Computed values

- ZnMnTe2 (space group P-4m2, No. 115): r2SCAN+rVV10 shear modulus of elasticity 17 GPa, elastic modulus (E) 46 GPa
- KAgSe (space group P4/nmm, No. 129): r2SCAN+rVV10 shear modulus of elasticity 15 GPa, elastic modulus (E) 40 GPa
- DyAgHg (space group P63/mmc): DFT-r2SCAN shear modulus of elasticity 23 GPa, elastic modulus (E) 63 GPa
- HfCoGe (space group Pnma): DFT-r2SCAN shear modulus of elasticity 78 GPa, elastic modulus (E) 202 GPa
- delta1-lithium zinc phosphate: DFT-r2SCAN shear modulus of elasticity 31 GPa, elastic modulus (E) 80 GPa
- ScIr3B2 (space group P6/mmm, No. 191): DFT-r2SCAN shear modulus of elasticity 151 GPa, elastic modulus (E) 383 GPa
- Ti6C2O (space group P42/mnm): DFT-r2SCAN shear modulus of elasticity 121 GPa, elastic modulus (E) 301 GPa
- RbHf2Se6 (space group Immm): r2SCAN+rVV10 shear modulus of elasticity 29 GPa, elastic modulus (E) 74 GPa